Simulation summary

Within optB88-vdW//rev-vdW-DF2, the reaction Ru(dmbd)(CO)3* → Ru(CO)3* + dmbd* on Ru(10-15) precovered with 5.9 O per nm² (1.69 nm² cell, dmbd: 2,3-dimethylbutadiene) (remark: the same calculation in rev-vdW-DF2 missed its lab check on clean surfaces' barriers; the layer rearranges into a higher form than its reference, and a lower one may exist; the search may have missed a lower arrangement of the layer; a lower path, on which other bonds change too, may exist; the clean surface was searched harder than the layer; DFT didn't follow the whole path; it binds differently on the clean surface) is found to have a ΔETS relative to the clean surface (gas-phase reference for both) of 1.96 eV.

an intermediate of the gas-phase ligand exchange Mo(CH2CHCH2)Cp(CO)2 + SiH3N(CH3)2 → Mo(N(CH3)2)Cp(CO)2 + SiH3CH2CHCH2 (S = 0, old bonds retained and new bonds formed, not on the reaction path) was studied in ωB97X-D3(BJ), where its ΔS(298 K, 1 bar) relative to separated reactants equals -218.5 J/(mol K) and its Σq_Hirshfeld (atoms of reactant 1) equals 0.26 e.